| Crystal | Space group | Functional | Atomic volume [Å3/atom] |
|---|---|---|---|
| Ba3Cu3Ge20 | #223 | r2SCAN | 22.9 |
| Rb4Ti2NH2OF15 | #1 | r2SCAN | 15.2 |
| Sr2N3H | #9 | HSE06 | 14.8 |
| Mg2TiVN4 | #166 | r2SCAN | 9.5 |